Calculated properties

When the reaction C5H7O2* + H2O → Hacac + OH* at a full inhibitor layer of acetylacetone (enol) (bound by Hacac + OH* → C5H7O2* + H2O; 3.3 per nm²) on amorphous HfO2 with 6.7 OH per nm² (1.19 nm² cell) is calculated with ωB97M-V//r2SCAN+rVV10 (remark: r2SCAN+rVV10 missed its lab check on layers' densities and losses; one patch of a glass that a learned potential made; the gaseous product is hardly bound there), the final-state energy with products adsorbed, relative to reactants at infinite separation is 1.07 eV.
When the reaction Hf(NMe2)4 → Hf(NMe2)3* + NMe2* (Hf(NMe2)4 = tetrakis(dimethylamido)hafnium) at a full inhibitor layer of phenol (bound by phenol → C6H5O* + ½ H2; 2.5 per nm²) on bare Ru(0001) (1.57 nm² cell) is calculated with r2SCAN+rVV10 (remark: not checked against measurements; the inhibitors move aside, over an unknown barrier), the final-state energy with products adsorbed, relative to reactants at infinite separation is -0.88 eV.
We ran optB88-vdW//r2SCAN+rVV10 on the reaction O-H* + Ru(EtCp)2 → O-Ru(EtCp)* + EtCpH (Ru(EtCp)2 = bis(ethylcyclopentadienyl)ruthenium) at a full inhibitor layer of (tert-butyl)(dimethylamino)dimethylsilane (bound by SiMe2(tBu)(NMe2) + H* → SiC6H15* + C2H7N; 2.1 per nm²) on amorphous SiO2 with 4.1×10¹⁴ OH/cm² (1.45 nm² cell) (remark: not checked against measurements; one patch of a glass that a learned potential made; the slab has a lower form) and found that its final-state energy with products adsorbed, relative to reactants at infinite separation is 1.13 eV.
When the reaction Mo(MeCp)(CO)2(NO) → Mo(MeCp)(CO)(NO)* + CO (Mo(MeCp)(CO)2(NO) = dicarbonyl(methylcyclopentadienyl)(nitrosyl)molybdenum) on amorphous MoO3, OH coverage 4.1 nm⁻² (native MoOx model) (1.46 nm² cell) is calculated with rev-vdW-DF2//r2SCAN+rVV10 (remark: not checked against measurements; one patch of a glass that a learned potential made; other bonds change too), the energy of the separated products relative to the separated reactants is 0.31 eV.
When the reaction Mo(PhEt)(PhEt·H)* + H2 → Mo(PhEt·H)(H2)* + PhEt on a-Al2O3 at 7.2 OH nm⁻² with surface-bound O-Mo(PhEt)(PhEt·H)* from the bis(ethylbenzene)molybdenum + O-H* step that moves H onto a PhEt ring (2.22 nm² cell) is calculated with ωB97M-V//r2SCAN+rVV10 (remark: not checked against measurements; one patch of a glass that a learned potential made; the slab has a lower form), the energy of the separated products relative to the separated reactants is 2.27 eV.
When the reaction [C6H6N]* + Hf(NMe2)4 → NMe2* + [C6H6N]Hf(NMe2)3 (Hf(NMe2)4 = tetrakis(dimethylamido)hafnium) at a full inhibitor layer of aniline (bound by aniline → C6H6N* + ½ H2; 3.9 per nm²) on clean (100) surface of copper (1.01 nm² cell) is calculated with rev-vdW-DF2//r2SCAN+rVV10 (remark: not checked against measurements; a surface atom is drawn up, over an unknown barrier), the final-state energy with products adsorbed, relative to reactants at infinite separation is 0.99 eV.
When the reaction Si(OH)(OtBu)3 → Si(OtBu)3* + OH* (Si(OH)(OtBu)3 = tris(tert-butoxy)(hydroxy)silane) at a full inhibitor layer of (dimethylamino)trimethylsilane (bound by SiMe3(NMe2) → SiC5H14N* + ½ H2; 2.0 per nm²) on clean (110) surface of molybdenum (1.54 nm² cell) is calculated with optB88-vdW//r2SCAN+rVV10 (remark: not checked against measurements; a product has no bond to the surface, and might desorb; other bonds change too; the inhibitors move aside, over an unknown barrier), the final-state energy with products adsorbed, relative to reactants at infinite separation is -1.63 eV.
When the reaction RuCp2 → Ru(C5H5)* + C5H5* (RuCp2 = bis(cyclopentadienyl)ruthenium) on W(110) with a (2×1) array of threefold-coordinated O adatoms at a coverage of 0.5 ML (1.13 nm² cell) is calculated with r2SCAN+rVV10 (remark: not checked against measurements), the ΔE, separated reactants → adsorbed products, annealed surface is -0.60 eV.
When the reaction Mo(PhEt)(PhEt·H)* + H2 → MoH(PhEt)* + PhEt·H2 on β-Si3N4(0001) with 6.0 OH and 6.0 NH per nm², carrying the product of O-H* + Mo(PhEt)2 → O-Mo(PhEt)(PhEt·H)* (1.50 nm² cell) is calculated with r2SCAN+rVV10 (remark: not checked against measurements; the reference surface relaxed to a lower form; the slab has a lower form; the surface rearranged as it relaxed), the final-state energy with products adsorbed, relative to reactants at infinite separation is 0.56 eV, the energy of the separated products relative to the separated reactants is 0.95 eV and the desorption energy E_des of the gas-phase product is 0.39 eV.
When the reaction Ru(CO)3(tmm·H)* + H2 → RuH(CO)3* + tmm·H2 on TiN(111), with a full layer of O in the places of the next N, and H on one O in three, carrying the product of O-H* + Ru(tmm)(CO)3 → O-Ru(CO)3(tmm·H)* (0.93 nm² cell) is calculated with rev-vdW-DF2//r2SCAN+rVV10 (remark: not checked against measurements; other bonds change too; the precursor's own reaction is doubtful; the reference surface relaxed to a lower form), the final-state energy with products adsorbed, relative to reactants at infinite separation is -0.52 eV and the desorption energy E_des of the gas-phase product is 1.48 eV.
We ran optB88-vdW//r2SCAN+rVV10 on the reaction O-H* + Hf(NMe2)4 → O-Hf(NMe2)3* + HNMe2 (Hf(NMe2)4 = tetrakis(dimethylamido)hafnium) at a full inhibitor layer of (dimethylamino)trimethylsilane (bound by SiMe3(NMe2) + H* → SiC3H9* + C2H7N; 3.4 per nm²), less one molecule per cell, on Si(100)-(2×1), with one OH and one H on each dimer, and every OH on the same side of the row (1.18 nm² cell) (remark: not checked against measurements) and found that its final-state energy with products adsorbed, relative to reactants at infinite separation is -1.65 eV and its energy of the separated products relative to the separated reactants is -1.65 eV.
We ran optB88-vdW//r2SCAN+rVV10 on the reaction Mo(MeCp)(CO)2(NO) → Mo(MeCp)(CO)(NO)* + CO (Mo(MeCp)(CO)2(NO) = dicarbonyl(methylcyclopentadienyl)(nitrosyl)molybdenum) on amorphous WO3 with 4.1 OH per nm² (a model of tungsten's native oxide) (1.46 nm² cell) (remark: not checked against measurements; one patch of a glass that a learned potential made) and found that its final-state energy with products adsorbed, relative to reactants at infinite separation is -0.10 eV, its energy of the separated products relative to the separated reactants is 0.11 eV and its desorption energy E_des of the gas-phase product is 0.21 eV.
We ran RPBE//r2SCAN+rVV10 on the reaction Hf(NEtMe)4 → Hf(NEtMe)3* + NEtMe* (Hf(NEtMe)4 = tetrakis(ethylmethylamido)hafnium) on bare cubic-phase TaN(100) with a distortion (1.54 nm² cell) (remark: not checked against measurements; a structure isn't fully relaxed; its electronic state is in doubt; the ideal slab's distortion is peculiar to this cell) and found that its final-state energy with products adsorbed, relative to reactants at infinite separation is -0.13 eV.
When the reaction Ru(tmm)(CO)3 → C7H5O3Ru* + H* (by C-H scission, and then H2O leaves to the gas; Ru(tmm)(CO)3 = tricarbonyl(trimethylenemethane)ruthenium) at a full inhibitor layer of ethanol (bound by EtOH + OH* → C2H5O* + H2O; 5.7 per nm²), less one molecule per cell, on wurtzite CoO(0001) with 5.7 bridging OH per nm² (a model of cobalt's native oxide) (1.40 nm² cell) is calculated with optB88-vdW//r2SCAN+rVV10 (remark: not checked against measurements; other bonds change too; the inhibitors move aside, over an unknown barrier; this method nearly closes the oxide's gap), the final-state energy with products adsorbed, relative to reactants at infinite separation is 0.82 eV and the energy of the separated products relative to the separated reactants is 2.12 eV.
When the reaction Mo(PhEt)2 → Mo(PhEt)* + PhEt (Mo(PhEt)2 = bis(ethylbenzene)molybdenum) on SiC (4H polytype, (0001) surface, one H bound to each top Si) (0.98 nm² cell) is calculated with r2SCAN+rVV10 (remark: not checked against measurements; a structure isn't fully relaxed; on the hexagonally stacked one of this polytype's two terraces; the gaseous product is hardly bound there), the final-state energy with products adsorbed, relative to reactants at infinite separation is 1.10 eV.